According to transition-state theory on r²SCAN+rVV10, the reaction [CH3O]* + Hf(NMe2)4 → NMe2* + [CH3O]Hf(NMe2)3 (Hf(NMe2)4 = tetrakis(dimethylamido)hafnium) at a full inhibitor layer of trimethoxy(propyl)silane (bound by Si(nPr)(OMe)3 → SiC5H13O2* + CH3O*; 1.7 per nm²) on TiN (100), bare (A = 1.78 nm², P = 10 Pa) (remark: not checked against measurements; an unconfirmed saddle; other bonds change too; with estimated vibrations) has a common logarithm of the rate coefficient for the reverse process (per second) at 250 °C of 5.9.

According to transition-state theory on HSE06-D3(BJ)//r²SCAN+rVV10, the reaction O-H* + Hf(OtBu)4 → O-Hf(OtBu)3* + tBuOH (Hf(OtBu)4 = tetrakis(tert-butoxo)hafnium) at a full inhibitor layer of aniline (bound by aniline + OH* → C6H6N* + H2O; 4.2 per nm²) on amorphous HfO2 with 6.7 OH/nm² (A = 1.19 nm², P = 10 Pa) (remark: not checked against measurements; a surface atom is drawn up, over an unknown barrier; an unconfirmed saddle; one patch of a glass that a learned potential made; with estimated vibrations) has a common logarithm of the rate coefficient for the reverse process (per second) at 250 °C of 10.3 and a lg of the reactive collision probability at the surface at 250 °C of -27.3.

At the transition-state theory on rev-vdW-DF2//r²SCAN+rVV10 level, the reaction Hf(NO3)4 → HfN4O12* (with its ring open) at a full inhibitor layer of acetic acid (bound by AcOH → C2H3O2* + ½ H2; 7.6 per nm²), less one molecule per cell, on bare ruthenium(0001) (A = 1.57 nm², P = 10 Pa) (remark: not checked against measurements; from a constrained structure, not a true saddle; the top may be a constrained point on the way into the layer; with estimated vibrations) shows a common logarithm of the rate coefficient for the reverse process (per second) at 250 °C of -3.4 and a lg of the reactive collision probability at the surface at 250 °C of -5.6.

According to transition-state theory on rev-vdW-DF2//r²SCAN+rVV10, the reaction C3H8Cl2NSi* + H* → C3H9Cl2NSi at a full inhibitor layer of trichloro(propyl)silane (bound by Si(nPr)Cl3 + H* → SiC3H7Cl2* + HCl; 2.6 per nm²) on a-Si3N4 with 4.3 NH2/nm² and 4.3 NH/nm² (lateral cell area: 1.16 nm²) (remark: r2SCAN+rVV10 missed its lab check on layers' densities and losses; its edge-sharing tetrahedra may be unusually reactive; one patch of a glass that a learned potential made; other bonds change too; the slab has a lower form) has a common logarithm of the rate coefficient for the reverse process (per second) at 250 °C of 6.3, an Arrhenius activation energy for desorption of the gaseous product at 250 °C of 0.75 eV and a 250 °C desorption rate constant of the gaseous product, as log10(k/s⁻¹) of 11.0.

According to transition-state theory on rev-vdW-DF2//r²SCAN+rVV10, the reaction C2H5S* → C2H5* + S* at a full inhibitor layer of ethanethiol (bound by EtSH → C2H5S* + ½ H2; 6.1 per nm²) on bare tungsten(110) (lateral cell area: 1.48 nm²) (remark: r2SCAN+rVV10 missed its lab check on layers' densities and losses; other bonds change too; the products may lie far above their lowest places) has a common logarithm of the rate coefficient for the reverse process (per second) at 250 °C of 5.4.

According to transition-state theory on rev-vdW-DF2//r²SCAN+rVV10, the reaction AcOH → OAc* + H* (by O-H scission, with further changes of bonds; AcOH = acetic acid) on bare C54-TiSi2(001) (1.57 nm² cell, gas at 10 Pa) (remark: this method missed its lab check on sticking probabilities; its electronic state is in doubt; other bonds change too; the slab has a lower form) has a common logarithm of the rate coefficient for the reverse process (per second) at 250 °C of 0.7 and a lg of the reactive collision probability at the surface at 250 °C of 0.0.

At the transition-state theory on rev-vdW-DF2//r²SCAN+rVV10 level, the reaction Mo(PhEt)(PhEt·H)* + H2 → MoH(PhEt)(PhEt·H)* + H* (with that H on an atom that held the fragment) on amorphous SiO2 with 4.1 OH per nm², carrying the product of O-H* + Mo(PhEt)2 → O-Mo(PhEt)(PhEt·H)* (A = 1.45 nm², P = 10 Pa) (remark: not checked against measurements; a lower path may exist; a product has no bond to the surface, and might desorb; a structure isn't fully relaxed; one patch of a glass that a learned potential made; other bonds change too; the precursor's own reaction is doubtful; the saddle covers only part of the step; the slab has a lower form) shows a common logarithm of the rate coefficient for the reverse process (per second) at 250 °C of 4.5.

According to transition-state theory on ωB97M-V//r²SCAN+rVV10, the reaction O-H* + Ru(EtCp)2 → O-Ru(EtCp)* + EtCpH (Ru(EtCp)2 = bis(ethylcyclopentadienyl)ruthenium) on amorphous Al2O3 with 7.2 OH/nm² (A = 1.11 nm², P = 10 Pa) (remark: r2SCAN+rVV10 missed its lab check on sticking probabilities; one patch of a glass that a learned potential made; the slab has a lower form) has a common logarithm of the rate coefficient for the reverse process (per second) at 250 °C of 8.9 and a lg of the reactive collision probability at the surface at 250 °C of -16.9.

According to transition-state theory on rev-vdW-DF2//r²SCAN+rVV10, the reaction SiH3(NiPr2) → SiH2(NiPr2)* + H* (SiH3(NiPr2) = (diisopropylamino)silane) at a full inhibitor layer of aniline (bound by aniline → C6H6N* + ½ H2; 2.6 per nm²) on bare molybdenum(110) (A = 1.54 nm², P = 10 Pa) (remark: not checked against measurements; a product has no bond to the surface, and might desorb; other bonds change too; with estimated vibrations) has a common logarithm of the rate coefficient for the reverse process (per second) at 250 °C of -5.7.

According to transition-state theory on rev-vdW-DF2//r²SCAN+rVV10, the reaction MoCl5 → MoCl4* + Cl* at a full inhibitor layer of butylphosphonic acid (bound by BuPO3H2 → PC4H10O3* + ½ H2; 5.4 per nm²), less one molecule per cell, on bare Cu(111) (1.48 nm² cell, gas at 10 Pa) (remark: not checked against measurements; each molecule is taken to wait as the bound ion; from a constrained structure, not a true saddle; the inhibitors move aside, over an unknown barrier; the reference layer relaxed to a lower form; the top may be a constrained point on the way into the layer; with estimated vibrations) has a common logarithm of the rate coefficient for the reverse process (per second) at 400 °C of 4.8.

According to transition-state theory on optB88-vdW//r²SCAN+rVV10, the reaction MoO2Cl2 → MoO2Cl* + Cl* on bare NiAl(110) (0.92 nm² cell, gas at 10 Pa) (remark: r2SCAN+rVV10 missed its lab check on sticking probabilities; a higher saddle may lie on the way) has a common logarithm of the rate coefficient for the reverse process (per second) at 250 °C of 11.6.

At the transition-state theory on r²SCAN+rVV10 level, the reaction O-H* + Ru(EtCp)2 → O-Ru(EtCp)* + EtCpH (Ru(EtCp)2 = bis(ethylcyclopentadienyl)ruthenium) at a full inhibitor layer of aniline (bound by aniline + OH* → C6H6N* + H2O; 3.9 per nm²), less one molecule per cell, on amorphous Ta2O5 with 4.7 OH/nm² (A = 1.27 nm², P = 10 Pa) (remark: not checked against measurements; from a constrained structure, not a true saddle; one patch of a glass that a learned potential made; the slab has a lower form; with estimated vibrations) shows a common logarithm of the rate coefficient for the reverse process (per second) at 250 °C of 12.4.

At the transition-state theory on rev-vdW-DF2//r²SCAN+rVV10 level, the reaction [C4H10O3P]H* + MoO2Cl2 → [C4H10O3P]MoO2Cl* + HCl at a full inhibitor layer of butylphosphonic acid (bound by BuPO3H2 + OH* → PC4H10O3* + H2O; 4.5 per nm²) on hydroxylated monoclinic ZrO2(-111), with 4.5 bridging OH per nm² (1.33 nm² cell, gas at 10 Pa) (remark: not checked against measurements; a chelated product may be lower; an unconfirmed saddle; the reference layer relaxed to a lower form; with estimated vibrations) shows a common logarithm of the rate coefficient for the reverse process (per second) at 400 °C of 8.3.

According to transition-state theory on r²SCAN+rVV10, the reaction N-H* + MoF6 → N-MoF5* + HF on AlN(0001), with NH2 on three in four of the top Al atoms and NH3 on the rest (1.00 nm² cell, gas at 10 Pa) (remark: this method missed its lab check on sticking probabilities; a lower path may exist; a proton moves first, over the path's highest saddle; other bonds change too; the polar slab has an unscreened field) has a common logarithm of the rate coefficient for the reverse process (per second) at 250 °C of 5.3 and a lg of the reactive collision probability at the surface at 250 °C of -4.5.